Simulation summary

## N on O's site with added H near the interface of amorphous HfO2 on amorphous In2O3, 5.5 Å into the amorphous In2O3 from interface 1
HSE06 results
remark: one site in one model; one charge is only metastable; the passivant doesn't stay bonded at the defect; a nearby site is lower; a lower state of another sort isn't counted; includes a wider rearrangement of the stack; an unsure charge correction; this method missed its lab check
Fermi level above the amorphous In<sub>2</sub>O<sub>3</sub> VBM at which charge states +6 and +5 have equal formation energy: 3.79 eV
Fermi level above the amorphous In<sub>2</sub>O<sub>3</sub> VBM at which charge states +5 and +4 have equal formation energy: 3.09 eV